Calculated properties

Cu<sub>3</sub>MgV<sub>4</sub>O<sub>14</sub> (space group P1)
functional: harmonic phonons (r²SCAN+U, with PBEsol+U's Born charges)
RMS displacement of Cu along one axis at 298 K (r2SCAN+U): 0.103 Å
average vibrational frequency of Cu atoms (r2SCAN+U): 194 cm^-1